First-principles data

the TS for inward diffusion of B at Ru(10-10) (B coverage 1.4 atoms/nm², between the most stable surface site and the most stable subsurface site up to 2.15 Å deep) was studied in rev-vdW-DF2, where its lower of the two B vibrational frequencies perpendicular to the path (host atoms fixed) equals 442 1/cm and its larger of the two boron normal-mode frequencies transverse to the reaction path with the host immobilized equals 657 1/cm. Within rev-vdW-DF2, atomic B on the stepped Ir(211) surface (1.4 B/nm², most stable site) is found to have a lowest of the three B normal-mode frequencies in a rigid host of 411 1/cm, an intermediate frequency among the three frozen-host vibrational modes of the boron atom of 527 1/cm and a largest of the three boron vibration frequencies in the rigid-lattice approximation of 552 1/cm.